DFT results

formula & symmetry & case & functional & remark & lattice thermal conductivity within one 100 nm grain (a) [W/(m K)] & lattice thermal conductivity within one 100 nm grain (b) [W/(m K)] & lattice thermal conductivity within one 100 nm grain (c) [W/(m K)] \\
\hline
Ca2ZnAsN & P21/m & at 300 K & r2SCAN meta-GGA & - & 2.5 & 3.7 & 1.6 \\
ScAlIrO6 & P-31c & at 300 K & r2SCAN meta-GGA & - & 7.2 & 7.2 & 5.2 \\
Cs5As2Br12 & R-3m & at 300 K & r²SCAN+rVV10 & metallic, and in good metals electrons carry most of the heat; the lattice part leaves out scattering by electrons, so may be too high & 0.31 & 0.31 & 0.23 \\
BaLaBiNiO6 & P1 & at 300 K & r²SCAN+U & - & 1.9 & 1.9 & 2.0 \\
olivine-type Mn2SiSe4 & - & at 300 K & r2SCAN meta-GGA & - & 1.0 & 1.3 & 1.8 \\
AgIn2AsS2 & I-4m2 & at 300 K & r²SCAN+rVV10 & - & 1.5 & 1.5 & 0.46 \\
Ba2(CO3)F2 & Pbcn & at 300 K & r2SCAN meta-GGA & - & 1.0 & 1.3 & 1.1 \\
MgMn2WO6 & P21/c & at 300 K & r²SCAN+U & - & 1.9 & 2.0 & 2.2 \\
La3Ga3Al2SnO14 & P321 & at 300 K & r2SCAN meta-GGA & - & 1.1 & 1.1 & 1.8 \\
BaCeN2 & P63/mmc & at 300 K & r2SCAN meta-GGA & - & 2.5 & 2.5 & 2.4 \\
Na2TiO3 & C2/c & at 300 K & r2SCAN meta-GGA & - & 6.5 & 3.8 & 7.7 \\
Sr4HfZr3O12 & P-1 & at 300 K & r2SCAN meta-GGA & - & 2.7 & 2.7 & 2.8 \\
MnZrSnO6 & P42nm & at 300 K & r²SCAN+U & - & 9.6 & 9.6 & 8.2 \\
BaMnPtO6 & P312 & at 300 K & r2SCAN meta-GGA & - & 5.8 & 5.8 & 2.2 \\
MgGaCrS4 & Imma & at 600 K & r2SCAN meta-GGA & - & 2.2 & 2.4 & 2.2 \\
BaSrTi2N4 & P4mm & at 300 K & r2SCAN meta-GGA & - & 6.2 & 6.2 & 3.1 \\